Task: estimate the vdW-DF3-opt2 result for BiAs in R3m, #160.
Answer: computed electronic band gap 0.0 eV